First-principles data

* In3YS6 (space group P21/m), S on the In site, on the 2e position, fractional coordinates 0.6, 0.25, 0.17: r2SCAN with HSE06 band edges ε(+3/+1) − E_v 0.52 eV, E_c − ε(+3/+1) 1.45 eV, ε(+1/−1) − E_v 0.80 eV, E_c − ε(+1/−1) 1.17 eV